{"compound": "Na3LiPb2O6", "space_group": "C2/m", "method": "r²SCAN", "mean Bader charge (Na) [e]": 0.87, "mean Bader charge (Li) [e]": 0.91, "mean Bader charge (Pb) [e]": 2.04, "mean Bader charge (O) [e]": -1.27}
{"compound": "orthorhombic GaInSr", "space_group": "Imm2, no. 44", "method": "r²SCAN", "mean Bader charge (Sr) [e]": 1.31, "mean Bader charge (In) [e]": -0.66, "mean Bader charge (Ga) [e]": -0.66}
{"compound": "SmCrO3", "space_group": "Pnma", "method": "r²SCAN+U", "mean Bader charge (Sm) [e]": 2.19, "mean Bader charge (Cr) [e]": 1.85, "mean Bader charge (O) [e]": -1.35}
{"compound": "monoclinic Bi3Se3S", "space_group": "P21/m, no. 11", "method": "r²SCAN+rVV10", "mean Bader charge (Bi) [e]": 1.06, "mean Bader charge (Se) [e]": -0.75, "mean Bader charge (S) [e]": -0.93}